Crystal & System & Functional & Remark & Result \\
\hline
F on O's site in amorphous In-Ga-Zn oxide (In:Ga:Zn = 2:3:1) & at an O site originally bonded to Ga at 1.87 Å, Ga at 1.93 Å, In at 2.18 Å, Fermi level at the conduction band minimum, against ½F2 and ½O2 & DD-PBE0 & a learned potential made the glass; not checked against measurements; one site in one model & ΔE$_f$ (charge -1) 1.18 eV \\
interstitial Si near the interface of HfO2/SiO2 on Si(001) & 2.6 Å into the amorphous SiO2 from interface 1, the upper (001) face of Si against SiO2, bonded to 2 O at charge +2, bonded to 1 O + 2 Si at charge -2, Fermi level at the VBM of Si, against Si & HSE06 hybrid DFT & one site in one model; includes a wider rearrangement of the stack; the defect moves or rebonds away from this site; not converged with the cell's size; not checked against measurements & ΔE$_f$, charge state -2 4.54 eV \\
Ni(CH$_3$N(CH$_2$)CH$_2$CH$_2$N(CH$_3$)CH$_3$)Cl$_2$ surface species on the Al-terminated (100) facet of NiAl & - & RPBE//rev-vdW-DF2 & the same calculation in rev-vdW-DF2 missed its lab check & E$_{form}$ (ref. Ni(s), CH$_4$(g), NH$_3$(g), HCl(g), H$_2$(g)) 3.27 eV \\
interstitial H near the Al$_2$O$_3$/In$_{0.5}$Ga$_{0.5}$As(110) interface & 0.3 Å into the amorphous Al2O3 from interface 2, the lower (110) face of In0.5Ga0.5As against Al2O3, bonded to 1 As at charge +1, bonded to 1 Al + 1 Ga at charge -1, Fermi level at the VBM of In0.5Ga0.5As, against H2 molecules & HISS & one site in one model; includes a wider rearrangement of the stack; not checked against measurements & ΔE$_f$, charge state -1 0.81 eV \\
O atom adsorbed on Mo(321) at an I precoverage of 5.4 nm⁻² & 1.11 nm² of surface per periodic cell & RPBE//rev-vdW-DF2 & the same calculation in rev-vdW-DF2 missed its lab check on clean surfaces & formation energy relative to H$_2$O(g) and H$_2$(g) -0.74 eV; shift in adsorption energy vs. the clean surface (positive if weaker) 0.68 eV \\
Ga-site W near the a-Al$_2$O$_3$/a-InGaZnO$_4$ interface & 0.6 Å into the amorphous InGaZnO4 from interface 2, at a site bonded to 5 O, Fermi level at the VBM of amorphous InGaZnO4, against bcc W and α-Ga & HISS & one site in one model; an unsure charge correction; a hybrid's energy for a metal is a doubtful reference; not checked against measurements & ΔE$_f$, charge state +2 -6.37 eV \\
near-interface Si vacancy in SiO$_2$/Si$_{0.75}$Ge$_{0.25}$(110) with the Si$_{0.75}$Ge$_{0.25}$ strained to match Si & Si$_{0.75}$Ge$_{0.25}$ side, 4.7 Å from interface 1, Ge_1Si_3 site, E$_F$ at Si$_{0.75}$Ge$_{0.25}$ VBM, Si chemical potential from Si & HSE06 hybrid DFT & one site in one model; not checked against measurements & ΔE$_f$, charge state 0 3.45 eV; ΔE$_f$, charge state -1 4.09 eV; ΔE$_f$, charge state -2 4.94 eV \\
Ir(100) with adsorbed CF$_2$C(O)O & - & r²SCAN+rVV10//rev-vdW-DF2 & the same calculation in rev-vdW-DF2 missed its lab check & formation energy relative to H$_2$O(g), CH$_4$(g), HF(g) and H$_2$(g) 3.69 eV \\
O vacancy near the o-Hf$_{0.5}$Zr$_{0.5}$O$_2$(100)/a-Al$_2$O$_3$ interface & 4.2 Å into the amorphous Al2O3 from interface 1, at a site bonded to 3 Al, Fermi level at the VBM of orthorhombic Hf0.5Zr0.5O2, against O2 molecules & HSE06 hybrid DFT & one site in one model; not checked against measurements & ΔE$_f$, charge state +1 2.94 eV; ΔE$_f$, charge state 0 6.55 eV \\
SiH$_2$N(CH$_3$)$_2$ adsorbed on silicon-terminated C54-TiSi$_2$(111) after deposition of 8.8 at./nm² of silicon & 1.36 nm² of surface per periodic cell & rev-vdW-DF2 & this method missed its lab check on clean surfaces & formation energy relative to CH$_4$(g), NH$_3$(g), SiH$_4$(g) and H$_2$(g) 0.71 eV; shift in adsorption energy vs. the clean surface (positive if weaker) 0.36 eV \\
SiH3 adsorbed on Ni-terminated δ-Ni2Si(100) (axes b < a < c) precovered with 22.9 Ni per nm² & 1.05 nm² of surface per periodic cell & r²SCAN+rVV10//rev-vdW-DF2 & the same calculation in rev-vdW-DF2 missed its lab check on clean surfaces; may include the slab's own magnetism & formation energy relative to SiH$_4$(g) and H$_2$(g) -2.34 eV; shift in adsorption energy vs. the clean surface (positive if weaker) -0.15 eV \\
H* on Cl-precovered, Al/Ir-terminated IrAl(110) (8.8 Cl/nm²) & 1.02 nm² of surface per periodic cell & rev-vdW-DF2 & this method missed its lab check on clean surfaces; the surface itself rearranges & formation energy E$_f$ with respect to gaseous H$_2$ -0.15 eV; shift in adsorption energy vs. the clean surface (positive if weaker) 0.48 eV \\
Ti(CH2)(CH3)Cp2 adsorbed on Si/Ti-terminated Ti5Si3(0001) & - & r²SCAN+rVV10//rev-vdW-DF2 & the same calculation in rev-vdW-DF2 missed its lab check; a bond is so stretched that an adsorbate may be little more than its pieces; run without spin, with rev-vdW-DF2's change with spin added; the program warned about an electronic state; an adsorbate's ring lies on the surface, and has nearly left its metal & formation energy, ΔE$_{form}$, using solid Ti, CH$_4$ gas and H$_2$ gas as references 10.39 eV \\
GeO$_2$/Ge(110) interface with a nearby oxygen vacancy & 0.3 Å deep in amorphous GeO$_2$ measured from interface 1, site bonded to 2 Ge atoms, Fermi level at the VBM of Ge, O$_2$ molecules as reservoir & HSE06 hybrid DFT & one site in one model; the carrier is trapped on other atoms nearby; not checked against measurements & ΔE$_f$, charge state -1 4.88 eV \\
SiHCl2 adsorbed on Co/Si-terminated CoSi(100) precovered with 13.7 Si per nm² & 1.17 nm² cell & rev-vdW-DF2 & this method missed its lab check on clean surfaces & formation energy (gas-phase references: HCl, SiH$_4$, H$_2$) -2.49 eV; shift in adsorption energy vs. the clean surface (positive if weaker) 0.62 eV \\
O_i point defect near the interface of a-Al$_2$O$_3$ on a-InGaZn$_4$O$_7$ & site 5.7 Å deep on the a-InGaZn$_4$O$_7$ side of interface 1, coordination 1 Ga + 2 Zn for q = +1, 3 Ga for q = -2, E$_F$ at the a-InGaZn$_4$O$_7$ VBM, chemical potential from molecular O$_2$ & HISS & one site in one model; the defect moves or rebonds away from this site; not checked against measurements & ΔE$_f$, charge state +1 -0.75 eV; ΔE$_f$, charge state 0 0.82 eV \\
CHCHC adsorbed on the Ru(0001) surface precovered with 9.8 × 10^14 O atoms/cm² & 1.02 nm² of surface per periodic cell & rev-vdW-DF2 & this method missed its lab check on clean surfaces & formation energy relative to CH$_4$(g) and H$_2$(g) 3.84 eV; shift in adsorption energy vs. the clean surface (positive if weaker) 1.28 eV \\
H_i in the interfacial region of Al$_2$O$_3$ on Si(001) & 7.9 Å into the Si from interface 2, the lower (001) face of Si against Al2O3, bonded to 2 Si at charge +1, bonded to 1 Si at charge -1, Fermi level at the VBM of Si, against H2 molecules & HSE06 hybrid DFT & one site in one model; not checked against measurements & ΔE$_f$, charge state 0 1.76 eV; ΔE$_f$, charge state -1 2.45 eV \\
adsorbed OH on the Si-terminated (110) surface of Mo$_3$Si at a preadsorbed Si coverage of 14.8 atoms nm⁻² & 1.35 nm² of surface per periodic cell & optB88-vdW//rev-vdW-DF2 & the same calculation in rev-vdW-DF2 missed its lab check on clean surfaces; the layer has a lower arrangement that the search missed & formation energy relative to H$_2$O(g) and H$_2$(g) -1.07 eV; shift in adsorption energy vs. the clean surface (positive if weaker) -0.21 eV \\
adsorbed CHC on the Mo–Si-terminated t-MoSi$_2$(110) surface (t = tetragonal) & - & r²SCAN+rVV10//rev-vdW-DF2 & the same calculation in rev-vdW-DF2 missed its lab check & formation energy relative to CH$_4$(g) and H$_2$(g) 2.93 eV \\
O_i in the interfacial region of Si$_2$N$_2$O on Si(001) & 0.6 Å within the Si at interface 2, 2 Si bonding partners in the 0 state and 2 Si in the -2 state, E$_F$ = VBM(Si), O$_2$ molecule as reference & r2SCAN meta-GGA & one site in one model; its rebonding leaves an atom further out short of a bond; the defect moves or rebonds away from this site; not checked against measurements & ΔE$_f$, charge state -2 -0.53 eV \\
hfac adsorbed on Al/Cu-terminated θ-CuAl2(101) & hfac: hexafluoroacetylacetonate & RPBE//rev-vdW-DF2 & the same calculation in rev-vdW-DF2 missed its lab check; the surface itself rearranges & formation energy relative to H$_2$O(g), CH$_4$(g), HF(g) and H$_2$(g) 10.99 eV \\
silicon vacancy (V_Si) in the vicinity of the Si(001)-Si$_4$O$_5$N$_2$ interface & 1.0 Å into the Si from interface 1, at a site bonded to 1 O + 3 Si, Fermi level at the VBM of Si, against Si & HISS & one site in one model; a nearby site is lower; a lower state of another sort isn't counted; not checked against measurements & ΔE$_f$, charge state -1 5.05 eV \\
atomic Al adsorbed on Al-terminated RuAl(100) precovered with 14.9 Al per nm² & 1.07 nm² of surface per periodic cell & r²SCAN+rVV10//rev-vdW-DF2 & the same calculation in rev-vdW-DF2 missed its lab check on clean surfaces; the layer is metastable & formation energy relative to Al(s) -0.14 eV; shift in adsorption energy vs. the clean surface (positive if weaker) -1.19 eV \\
interstitial O near the interface of amorphous Al2O3 on amorphous In3GaZn2O8 & 3.6 Å into the amorphous Al2O3 from interface 1, bonded to 1 Al + 1 In + 1 O at charge +1, bonded to 3 Al at charge -2, Fermi level at the VBM of amorphous In3GaZn2O8, against O2 molecules & r2SCAN meta-GGA & one site in one model; its depth differs with its charge; not checked against measurements & ΔE$_f$, charge state +1 1.26 eV \\
Hf(CpH) adsorbed on Hf/N-terminated HfN(100) & - & optB88-vdW//rev-vdW-DF2 & the same calculation in rev-vdW-DF2 missed its lab check; some starts fell apart, so it may be short-lived & formation energy, ΔE$_{form}$, using solid Hf, CH$_4$ gas and H$_2$ gas as references 5.35 eV \\
hydrogen interstitial defect in a-Sn-Zn-O, Sn/Zn = 1/1 & site-averaged, Fermi level at the conduction band minimum (n-type limit), ½H$_2$ reference & r2SCAN meta-GGA & a learned potential made the glass; not checked against measurements & ΔE$_f$ (charge +1) -1.06 eV; formation energy of the defect with charge -1 (non-hydride configurations excluded at charge -1) 1.37 eV \\
an O vacancy near the interface of ZrO2/SiO2 on Si(001) & 0.8 Å into the amorphous SiO2 from interface 3, the second interface of SiO2 with ZrO2, at a site bonded to 1 Si + 2 Zr, Fermi level at the VBM of Si, against O2 molecules & HISS & one site in one model; a nearby site is lower; a lower state of another sort isn't counted; not checked against measurements & ΔE$_f$, charge state 0 6.44 eV \\
an interstitial O2 molecule in amorphous In-Ga-Zn oxide (In:Ga:Zn = 2:1:1) & at a site beside a void where it rests at charge 0 as a triplet O2 molecule, with O bonded to In at 2.56 Å, and O bonded to no metal, Fermi level at the conduction band minimum, against O2 gas & r2SCAN meta-GGA & a learned potential made the glass; not checked against measurements, and a related check on crystals missed; without dispersion; one site in one model & ΔE$_f$ (charge 0) 0.51 eV; ΔE$_f$ (charge -1) -0.01 eV; ΔE$_f$ (charge -2) -0.36 eV \\
interstitial H near the interface of SiO2 on Si(001) (model 3) & 1.3 Å into the amorphous SiO2 from interface 1, bonded to 1 Si at charge +1, bonded to 1 Si at charge -1, Fermi level at the VBM of Si, against H2 molecules & HSE06 hybrid DFT & one site in one model; not checked against measurements & ΔE$_f$, charge state +1 -0.43 eV \\
SiH$_2$I on Si-terminated CoSi$_2$(111) with 3.6 preadsorbed CO per nm² & 1.12 nm² of surface per periodic cell & r²SCAN+rVV10//rev-vdW-DF2 & the same calculation in rev-vdW-DF2 missed its lab check on clean surfaces & formation energy (gas-phase references: SiH$_4$, HI, H$_2$) -1.64 eV; shift in adsorption energy vs. the clean surface (positive if weaker) 0.31 eV \\
In on Al's site near the interface of amorphous Al2O3 on amorphous InGa3Zn2O8 & 1.3 Å into the amorphous Al2O3 from interface 2, at a site bonded to 4 O, Fermi level at the VBM of amorphous InGa3Zn2O8, against tetragonal In and fcc Al & HSE06 hybrid DFT & one site in one model; a hybrid's energy for a metal is a doubtful reference; not checked against measurements & ΔE$_f$, charge state 0 4.71 eV \\